First-principles data

Crystal & System & Method & Remark & Charge state stable throughout the bandgap of 4H-SiC [e] \\
\hline
C on Si's site near the interface of SiO2 on the polar faces of 4H-SiC & 4.9 Å into the amorphous SiO2 from interface 1, the Si face, (0001), of 4H-SiC against SiO2, at a site bonded to 4 O & HISS & one site in one model; shallow levels aren't counted & 0.00 \\